gaseous HfEtCl, name: chloro(ethyl)hafnium; ωB97X-D3(BJ); Hf–C distance (center to ligand): 2.110 Å; Hf–Cl interatomic distance: 2.332 Å; bond angle ∠(C–Hf–Cl): 138 degrees
transition state of the gas-phase reaction HfCpCl3 + cyclo[NHSiH2NHSiH2] → Hf(cyclo[NSiH2NHSiH2])Cl3 + CpH, singlet path; second reactant: a molecular model of a silazane ring of two Si; surface modeled: silicon nitride; ωB97X-D3(BJ); breaking Hf–C bond length: 2.57 Å; MBO(Hf–C) for the breaking bond: 0.61; breaking H–N bond length: 1.41 Å; MBO(H–N) for the breaking bond: 0.27; d(Hf–N) of the forming bond: 2.09 Å; Mayer bond order of the developing hafnium–nitrogen bond: 0.83
transition state of the gas-phase reaction HfCpCl3 + cyclo[OSiH2OSiH2OSiH2OSiH2] → Hf(OSiH2OSiH2OSiH2OSiH2(cyclo[CHCHCHCHCH]))Cl3, singlet path; second reactant: a molecular model of a siloxane ring of four Si; surface modeled: silica; ωB97X-D3(BJ) (remark: another of the model's groups binds in the highest saddle, which may lie too low); breaking Hf–C bond length: 2.61 Å; MBO(Hf–C) for the breaking bond: 1.05; breaking Si–O bond length: 1.79 Å; MBO(Si–O) for the breaking bond: 0.75; d(Hf–O) of the forming bond: 2.23 Å; Mayer bond order of the developing hafnium–oxygen bond: 0.39
gaseous HfEt(NMe2), name: (dimethylamido)(ethyl)hafnium; ωB97X-D3(BJ); Hf–C distance (center to ligand): 2.182 Å; Hf–N interatomic distance: 2.006 Å; bond angle ∠(C–Hf–N): 126 degrees